Calculated properties

When the gas-phase ion-pair formation e⁻ + SiH3(SiMe3) → SiH3⁻ + SiMe3⁺ + e⁻ is calculated with CCSD(T)//ωB97X-D3(BJ) (remark: not checked against measurements), the thermochemical threshold energy at 0 K is 8.23 eV.
We ran r2SCAN on the F–Mg complex (F_{O}–Mg_{Hf}) in hafnium zirconate (Pc) (polar orthorhombic phase, Hf and Zr in alternate (001) planes, charge -1, on the O site with 2 Hf at 2.04 to 2.13 Å and 1 Zr at 2.17 Å, atom: F with 1 Mg at 2.09 Å, 1 Hf at 2.25 Å, 1 Zr at 2.29 Å and 3 O at 2.52 to 2.68 Å, part of the defect) and found that its Bader charge of F (ground state) is -0.83 e.
We ran DD-RSH-CAM on Zn on Ti's site in Pb2ZrTiO6 (R3m) (remark: this charge state isn't settled) and found that its distance from the Zn atom to its nearest neighbour, O (charge +2) is 1.95 Å, its displacement of the Zn atom from the lattice site (charge +2) is 0.20 Å, its distance from the Zn atom to its nearest neighbour, O (charge -2) is 2.04 Å and its displacement of the Zn atom from the lattice site (charge -2) is 0.02 Å.
When the reaction NH2* + nPrCOOH → C4H7O2* + NH3 (nPrCOOH = butanoic acid) on amorphous Si3N4 with 4.3 NH2 and 4.3 NH per nm² (1.16 nm² cell) is calculated with r2SCAN+rVV10 (remark: not checked against measurements; its edge-sharing tetrahedra may be unusually reactive; one patch of a glass that a learned potential made; the slab has a lower form), the reaction energy (from the separated reactants to the adsorbed products) is -1.02 eV, the reaction energy (from the separated reactants to the separated products) is -0.78 eV and the desorption energy of the gaseous product is 0.24 eV.
We ran ωB97M-V//ωB97X-D3(BJ) on the gas-phase dissociation HfCpF2⁺ → HfCpF⁺ + F (remark: not checked against measurements) and found that its dissociation energy at 0 K is 6.53 eV.
We ran RPBE + defect scattering theory on substitutional O (O_Si) in the off-centre configuration in rhodium monosilicide (P2_13) (remark: not checked against measurements; only the initial slope, as a whole at.% may add far less) and found that its residual resistivity in the dilute limit is 486 μΩ cm per at.%.
When the reaction Ru(EtCp)(NC4H4) → Ru(EtCp)* + NC4H4* (Ru(EtCp)(NC4H4) = (ethylcyclopentadienyl)(pyrrolyl)ruthenium) at a full inhibitor layer of acetic acid (bound by AcOH → C2H3O2* + ½ H2; 7.6 per nm²), less one molecule per cell, on bare Ru(0001) slab (1.57 nm² cell, gas at 10 Pa) is calculated with transition-state theory on rev-vdW-DF2//r2SCAN+rVV10 (remark: not checked against measurements; a surface atom is drawn up, over an unknown barrier; an inhibitor lifts off the surface, over an unknown barrier; from a constrained structure, not a true saddle; includes a rearrangement of the surface; the final products' energy is unknown; the inhibitors move aside, over an unknown barrier; with estimated vibrations), the log10 of the net rate per site in s⁻¹, ignoring competing reactions (150 °C) is -81.3, the log10 of the net rate per site in s⁻¹, ignoring competing reactions (250 °C) is -66.0 and the log10 of the net rate per site in s⁻¹, ignoring competing reactions (350 °C) is -55.6.
When one N2 molecule in amorphous Si36N22C28H54 (SiCN:H, [H] = 39 at.%) is calculated with transition-state theory on rev-vdW-DF2 on r2SCAN+rVV10 geometries (remark: not checked against measurements; the glass is a bond-switching model; uncertain by an order of magnitude or more; a real film may be far more permeable; in some cells the top is approximate, as no saddle converged, or a lower path may be missing), the log10 of the permeability in mol/(m s Pa) (dilute gas, 25 °C, median over 5 cells) is -25.5, the log10 of the permeability in mol/(m s Pa) (dilute gas, 200 °C, median over 5 cells) is -21.6 and the log10 of the permeability in mol/(m s Pa) (dilute gas, 400 °C, median over 5 cells) is -19.5.
We ran r2SCAN+rVV10 on one Ar atom in Al3O3N glass (at one cell's lowest site, centred 2.48 Å from the nearest atom of the undisturbed glass, closest contact Ar to O 2.71 Å) (remark: not checked against measurements; a learned potential made the glass) and found that its solution energy (from the free gas, negative if bound) is 0.97 eV and its zero-point correction to the solution energy is 0.03 eV.
We ran rev-vdW-DF2//r2SCAN+rVV10 on Zr(NMe2)4 adsorbed on hydroxylated monoclinic HfO2(-111), with 2.3 terminal OH and 2.3 bridging OH per nm² (coverage 0.76 per nm², intact) (remark: not checked against measurements; at best metastable, as a reacted form is lower in r2SCAN+rVV10) and found that its adsorption energy (negative if bound) is -2.51 eV.
We ran RPBE ΔSCF on r2SCAN+rVV10 geometries on a C atom (bonded to H and 2 C, and to Ir of the surface; C-C 1.43 to 1.48 Å, C-surface Ir 2.28 Å) of intact adsorbed CpH on bare Ir(111) (coverage 0.98 per nm²) (remark: its lab check passed, but had no case like this) and found that its core-level C 1s binding energy (from the Fermi level, calibrated to one measured line) is 284.17 eV.
We ran transition-state theory on r2SCAN+rVV10 on dichlorobis(cyclopentadienyl)hafnium adsorbed on a full inhibitor layer of acetic acid (bound by AcOH + OH* → C2H3O2* + H2O; 3.4 per nm²), less one molecule per cell, on amorphous SiO2 with 4.1 OH/nm² (1.45 nm² cell, gas at 10 Pa) (remark: not checked against measurements; one patch of a glass that a learned potential made; the slab has a lower form; with estimated vibrations) and found that its log10 of the equilibrium fractional coverage by the intact molecule, ignoring reactions (250 °C) is -5.5.
When interstitial O at the 1/2⟨110⟩ 60° dislocation in Rh (Fm-3m) (Burgers vector 1/2⟨110⟩, line along ⟨110⟩, glide plane (111), one defect per 8.0 Å of line) is calculated with PBEsol, the distance from O to its nearest atom (in the bulk) is 1.89 Å and the Löwdin charge of O (in the bulk) is -0.52 e.
When the reaction SnCl4 → SnCl3* + Cl* (opening one of the surface's Si-Si bonds) on Si(100)-(2×1), with one H on each dimer atom (1.18 nm² cell) is calculated with r2SCAN+rVV10 (remark: this method missed its lab check on barriers; other bonds change too), the activation barrier (from the adsorbed state) is 1.36 eV and the transition-state energy (relative to the separated reactants) is 0.98 eV.
When the gas-phase dissociative ionization e⁻ + Htfac → CH3C(O)CHCCF3 + OH⁺ + 2 e⁻ (parent molecule: trifluoroacetylacetone (enol)) is calculated with ωB97M-V//ωB97X-D3(BJ), the thermochemical threshold energy at 0 K is 18.17 eV.
When CaCl(H2O)6⁺ (aq) (pentagonal bipyramidal, singlet) is calculated with B3LYP-D4/C-PCM with no outer waters, the bond length from Ca to Cl is 2.690 Å, the shortest bond length from Ca to water is 2.414 Å and the longest bond length from Ca to water is 2.478 Å.
We ran HISS on an H interstitial near the Al2O3/GaN(0001) interface (5.1 Å into the GaN from interface 2, the N face, (000-1), of GaN against Al2O3, bonded to 1 N at charge +1, bonded to 3 Ga at charge -1) (remark: one site in one model; one charge is only metastable; the same calculation in HSE06 missed its lab check) and found that its transition level above valence band of GaN (+1/0) is 4.62 eV.
We ran transition-state theory on r2SCAN+rVV10 on the reaction [C4H11O3Si]* + Ru(tmm)(CO)3 → [C4H11O3Si]Ru(tmm)(CO)2* + CO (Ru(tmm)(CO)3 = tricarbonyl(trimethylenemethane)ruthenium) at a full inhibitor layer of butyltrihydroxysilane (bound by Si(nBu)(OH)3 → SiC4H11O3* + ½ H2; 5.6 per nm²), less one molecule per cell, on bare TiN(100) (1.78 nm² cell, gas at 10 Pa) (remark: not checked against measurements; from a constrained structure, not a true saddle; the final products' energy is unknown; with estimated vibrations) and found that its log10 of the net rate per site in s⁻¹, ignoring competing reactions (150 °C) is -42.3, its log10 of the net rate per site in s⁻¹, ignoring competing reactions (250 °C) is -34.7 and its log10 of the net rate per site in s⁻¹, ignoring competing reactions (350 °C) is -29.5.
When rock-salt SrO (stress-free, space group Fm-3m, pseudocubic axes a ≤ b ≤ c, single domain at 0 K and fixed strain) is calculated with PBEsol (remark: not checked against measurements), the permittivity between fields of ±1 MV/cm (along c) is 19.6, the polarization induced by 1 MV/cm (along c) is 1.65 μC/cm² and the energy density stored at 1 MV/cm (along c) is 0.82 J/cm³.
We ran HSE06 on r2SCAN geometries on Te-doped 4H-SiC (P6₃mc, 3.0×10²¹ cm⁻³, 6.25% of C sites substituted) (periodic array of neutral dopants, site beside 4 Si (hexagonal), at the undoped r2SCAN lattice, site symmetry 3m, no spin-orbit coupling) (remark: not checked against measurements) and found that its calculated band gap of the undoped host is 3.137 eV.
We ran r2SCAN+rVV10 on one Re atom on free-standing monolayer 1H-MoS2 with one S vacancy in the upper face (at the transition state for passing through) and found that its deformation energy of the sheet is 7.06 eV.
When the reaction C3H9Si* + H2 → C3H10Si + H* at a full inhibitor layer of hexamethyldisilazane (bound by SiMe3(NHSiMe3) + H* → SiC3H9* + SiC3H11N; 2.7 per nm²) on amorphous Al2O3 with 7.2 OH/nm² (1.11 nm² cell, gas at 10 Pa) is calculated with transition-state theory on ωB97M-V//r2SCAN+rVV10 (remark: r2SCAN+rVV10 missed its lab check on layers' densities and losses; one patch of a glass that a learned potential made; the slab has a lower form; with estimated vibrations), the log10 of the net rate per site in s⁻¹, ignoring competing reactions (150 °C) is -25.3, the log10 of the net rate per site in s⁻¹, ignoring competing reactions (250 °C) is -20.0, the log10 of the net rate per site in s⁻¹, ignoring competing reactions (350 °C) is -16.4 and the log10 of the net rate per site in s⁻¹, ignoring competing reactions (450 °C) is -13.8.
We ran r2SCAN on an In atom (bonded to 6 O at 2.08 to 2.54 Å) in amorphous InGaZnO4 with a low mass density of 4.75 g cm⁻³ (defect-free, quenched sample 4) (remark: such values missed their lab check, which had only other elements; a learned potential made the glass) and found that its quadrupole coupling C_Q of ¹¹⁵In is -156 MHz and its field-gradient asymmetry η is 0.60.
We ran r2SCAN on PBEsol geometries on the amorphous phase of Al3V (melt-quenched) (remark: a learned potential made the glass) and found that its rough share of the projected density of states at the Fermi level (on Al) is 15 % and its rough share of the projected density of states at the Fermi level (on V) is 85 %.
We ran HSE06 on r2SCAN geometries on an O atom (bonded to 3 Ga; 3.63 Å from the defect) at interstitial H (charge +1; as a hydroxyl; nearest metals Ga at 2.3 Å, Ga at 2.4 Å, Ga at 2.4 Å, Ga at 2.8 Å and Ga at 3.0 Å) in amorphous Ga2O3 (remark: such values missed their lab check; a learned potential made the glass) and found that its quadrupole coupling C_Q of ¹⁷O is -5.91 MHz.
We ran ωB97M-V/C-PCM//B3LYP-D4 on the aqueous cleavage of the Si-N bond of Si(OH)-NH at a corner of the cage Si4(NH)6, whose other corners bear H (a cluster model of silicon nitride) by water (helped by H3PO4) (3 further explicit waters, etchant at 1 mol/L, associative path) (remark: this method missed its lab check; ωB97M-V's Si-N barriers are far below those from measured etch rates) and found that its Gibbs energy barrier at 25 °C (largest rise from the reactants or any minimum reached first) is 52.6 kJ/mol and its log10 of the Eyring rate per bond in s⁻¹ (25 °C, 1 mol/L of etchant) is 3.6.
When the reaction CHC* → CH* + C* on Si-terminated ZrSi2(021) (axes c < a < b) is calculated with rev-vdW-DF2 (remark: this method missed its lab check), the activation barrier from the adsorbed reactant is 1.15 eV.
When gaseous Hf(vinyl)4 (name: tetravinylhafnium) is calculated with ωB97M-V//ωB97X-D3(BJ), the change in the cation's energy on relaxing from the neutral's geometry (the cation is rearranged) is -4.00 eV.
We ran transition-state theory on r2SCAN+rVV10 on MoCl5 adsorbed on a full inhibitor layer of aniline (bound by aniline → C6H6N* + ½ H2; 3.4 per nm²) on bare WC(0001), ending in W (0.88 nm² cell) (remark: not checked against measurements; each molecule is taken to wait as the bound ion; the adsorbed precursor is ionized, so this holds only at about one per cell; with estimated vibrations) and found that its Arrhenius activation energy of molecular desorption (400 °C) is 2.37 eV, its log10 of the prefactor of molecular desorption in s⁻¹ (400 °C) is 16.8, its log10 of the rate constant of molecular desorption in s⁻¹ (250 °C) is -6.0, its log10 of the rate constant of molecular desorption in s⁻¹ (400 °C) is -0.9 and its log10 of the rate constant of molecular desorption in s⁻¹ (550 °C) is 2.3.
When a C atom (in C14H17Ru; bonded to 3 H and C; one of 2 alike) of reacted Ru(EtCp)2 (split into C14H17Ru (on Al and Ru) and H (on Ru)) on bare RuAl(110) (coverage 1.00 per nm²) is calculated with r2SCAN ΔSCF on r2SCAN+rVV10 geometries (remark: not checked against measurements; other products may be lower), the initial-state part of the C 1s shift (relative to C bonded to 3 H and C in gaseous Ru(EtCp)2, after adding the adsorbate-free surface's work function) is 1.30 eV.
When a Zn atom (bonded to 4 O; 3.44 Å from the defect) at interstitial H (charge +1; as a hydroxyl; nearest metals In at 2.3 Å, Zn at 2.5 Å, In at 2.6 Å, In at 2.6 Å and In at 2.9 Å) in amorphous In-Zn-O with In:Zn = 1:1 is calculated with HSE06 on r2SCAN geometries (remark: such values missed their lab check; a learned potential made the glass), the quadrupole coupling C_Q of ⁶⁷Zn is 32.9 MHz.
When wurtzite-type Al0.75Sc0.25N with lanthanum substituted on 16.7% of the cation sites ((0001) film at -3% biaxial strain, one quasi-random Al28Sc12La8N48 cell, single domain) is calculated with r2SCAN (remark: not checked against measurements), the piezoelectric constant e33 is 1.14 C/m², the piezoelectric constant e31 is -0.79 C/m², the piezoelectric constant e15 is -0.82 C/m² and the piezoelectric constant e31,f of a clamped film is -1.28 C/m².